Computed values

hexagonal ordered Zr0.5Ti0.5As [P63mc, no. 186] by DFT (PBEsol) => atomic volume 18.3 Å3/atom
tetragonal BaMg2AgIn [I4mm, no. 107] by DFT (LDA) => atomic volume 26.2 Å3/atom
triclinic MgGa2Se3Te [P1, no. 1], +1.5% uniaxial deformation along [010] by hybrid DFT (HSE06) => calculated E_gap 2.56 eV
orthorhombic molybdenum monocarbide [Cmcm, no. 63], lattice parameters set to MoB values by PET-MAD-S 1.6 (machine-learned potential) => wavenumber of the lowest-lying optical phonon at the Brillouin zone centre (negative if imaginary) 67.39 cm-1
hexagonal TiPtAl [P63/mmc, no. 194] by hybrid DFT (HSE06) => heat of formation -1.03 eV atom⁻¹
tetragonal Li2AgPS4 [I-42m, no. 121] by optPBE-vdW => reciprocal of the direction-averaged inverse hole effective mass 1.089 m₀
cubic ZrIrCoAl [F-43m, no. 216], biaxial ε∥ = +1.2%, (001) plane by hybrid DFT (HSE06) => total magnetic moment per atom 0.25 Bohr magnetons per atom
orthorhombic Al5N3O3 [Pmm2, no. 25] by r2SCAN+D3(BJ) => heat of formation -2.30 eV atom⁻¹